Simulation summary

## amorphous oxide of Ga and Zn in the atomic ratio 1:5, Zn atom (bonded to 3 O and 1 H; to 4 O without the defect; 1.75 Å from the defect) at an O vacancy holding one H (charge +1; as H on metal; the missing O was bonded to 5 Zn; nearest metals Zn at 2.1 Å, Zn at 2.1 Å, Zn at 2.4 Å, Zn at 2.4 Å and Zn at 2.8 Å)
LAK on r2SCAN geometries results
remark: such values missed their lab check; a learned potential made the glass
quadrupole coupling C_Q of ⁶⁷Zn: 17.0 MHz

## amorphous oxide of In and Zn in the atomic ratio 1:2, Zn atom (bonded to 4 O; 3.14 Å from the defect) at an O vacancy holding one H (charge +1; as H on metal; the missing O was bonded to 3 Zn; nearest metals Zn at 1.7 Å, Zn at 1.8 Å, Zn at 2.7 Å, Zn at 2.9 Å and Zn at 3.2 Å)
LAK on r2SCAN geometries results
remark: such values missed their lab check; a learned potential made the glass
quadrupole coupling C_Q of ⁶⁷Zn: 28.1 MHz

## amorphous oxide of In and Zn in the atomic ratio 1:5, Zn atom (bonded to 4 O; 3.97 Å from the defect) at interstitial H (charge -1; as H on metal; nearest metals Zn at 1.6 Å, Zn at 1.7 Å, Zn at 2.4 Å, Zn at 2.5 Å and In at 3.1 Å)
LAK on r2SCAN geometries results
remark: such values missed their lab check; a learned potential made the glass; usually not the lowest form at this charge; the sign means little, as η is near 1
quadrupole coupling C_Q of ⁶⁷Zn: -25.6 MHz